r²SCAN+rVV10 run on one W atom on free-standing monolayer 1T-HfSe2 with one Se vacancy in the upper face, where it lands from below (remark: the spin state depends on the k-mesh) finished: Hirshfeld moment of W = 0.21 μB, net spin moment = 2 μB